Formula & System & Functional & Remark & Result \\
\hline
bare ruthenium(0001) & reaction [C5H6O2]H* + Ru(dmpd)2 → [C5H6O2]Ru(dmpd)* + Hdmpd (Ru(dmpd)2 = bis(2,4-dimethylpentadienyl)ruthenium) at a full inhibitor layer of acetylacetone (enol) (bound by Hacac → C5H7O2* + ½ H2; 2.5 per nm²), less one molecule per cell,, surface cell area 1.57 nm², p = 10 Pa & transition-state theory on r2SCAN+rVV10 & not checked against measurements; from a constrained structure, not a true saddle; with estimated vibrations & log₁₀ of the Arrhenius prefactor for the surface reaction starting from the adsorbed state, in s⁻¹, at 250 °C 12.3; log10 of the forward rate constant from the adsorbed state (s⁻¹) at 250 °C -1.2 \\
an isolated pair of neutral Sc and Zn atoms & lowest electronic state found, classical scattering by the repulsive part of the potential, Sc striking Zn at rest, by laboratory energy & scalar-relativistic r2SCAN & not checked against measurements & stopping cross section due to elastic nuclear collisions at 169 eV 281 eV Å²; stopping cross section due to elastic nuclear collisions at 506 eV 493 eV Å²; stopping cross section due to elastic nuclear collisions at 1688 eV 851 eV Å²; stopping cross section due to elastic nuclear collisions at 5063 eV 1300 eV Å² \\
In dangling-bond defect (two In–P back bonds, one In–O) in the interfacial region of Al$_2$O$_3$ on In-terminated InP(001) & 0.3 Å into the InP from interface 2, the lower cation-terminated (001) face of InP against Al2O3, Fermi level at the VBM of InP, against H2 molecules & hybrid DFT (HSE06) & one site in one model; the defect moves or rebonds away from this site; not checked against measurements & ΔE$_f$ (q = +1) from the H-terminated site -1.25 eV \\
Pca2_1 ZrO$_2$ (111) slab in vacuum (5 cation layers) & polar c axis, 46 Å² surface cell with 4 H$_2$O adsorbed per face and 1 H⁺ moved from the P+ face to the P− face & r2SCAN+rVV10 & not checked against measurements & average cation–OH bond length for 2-fold coordinated OH on the positive polar surface 2.28 Å; average net Bader charge of 2-fold cation-coordinated OH at the positive polar surface -0.71 e; average cation–OH bond length for 3-fold coordinated OH on the positive polar surface 2.29 Å; average net Bader charge of 3-fold cation-coordinated OH at the positive polar surface -0.69 e; d$_{avg}$(H$_2$O–cation) for 1-coordinate H$_2$O at the positive polar surface 2.36 Å; mean net charge from Bader analysis of H$_2$O with 1 cation neighbour on the polarisation's positive face 0.01 e \\
Si (Fd-3m) with Sn on 1.85% of the Si sites (9.2×10²⁰ cm⁻³) & periodic array of neutral dopants, at the undoped r2SCAN lattice, no spin-orbit coupling & LAK on r2SCAN geometries & not checked against measurements & ratio of doped to pristine conduction band velocity where E$_F$ would lie with one electron per dopant, corrected for the array's zone folding 1; Bloch character of the unfolded conduction band at the filling level for one electron per dopant atom 98 %; Sn-derived fraction of the conduction band (CB) at the nominal Fermi level for one electron per impurity 2.1 %; projection of the pristine host conduction band onto the atom the dopant replaces, at the Fermi energy assuming one electron per dopant 1.9 % \\
gas-phase reaction HfCl3(NEt2) → HfCl3(NHEt) + C2H4 & - & ωB97M(2)//PBE0-D3(BJ) & not checked against measurements & reaction enthalpy change, ΔH$_{rxn}$ (298 K) 86.5 kJ mol⁻¹ \\
amorphous phase of InGaZnO$_4$ (3 K/ps quench) & O atom (bonded to 1 In, 2 Ga and 1 Zn; 2.80 Å from the defect) at an O vacancy holding two H (charge +2; as one H on metal and a hydroxyl; the missing O was bonded to 1 In, 1 Ga and 1 Zn; nearest metals In at 2.0 Å, Ga at 2.0 Å, Zn at 2.5 Å, Zn at 2.9 Å and Ga at 2.9 Å) & DFT (r2SCAN) & not checked against measurements; a learned potential made the glass; without the cell's charged background, about 0.2 eV higher per unit of positive charge; with the core hole its sign may differ & O 1s binding energy shift in the initial-state approximation, relative to the O mean in the pristine film 0.48 eV; O 1s binding energy shift without final-state effects, relative to the same atom in the absence of the defect 0.19 eV \\
N$_2$* → 2 N* on Si-terminated PtSi(011) (b < a < c setting) & - & harmonic transition-state theory on RPBE//rev-vdW-DF2 & the surface itself rearranges; a structure isn't fully relaxed; a lower minimum than the products' lies just after the saddle; a much lower path may exist & log10 of the reverse rate coefficient in s⁻¹ per surface site at 300 °C, for unit coverages of the reacting species -2.3 \\